Simulation summary

We ran PBEsol on Cu self-diffusion in bulk fcc Cu (remark: the same calculation in r2SCAN missed its lab check) and found that its overall diffusion activation energy (migration plus any defect formation) is 2.07 eV.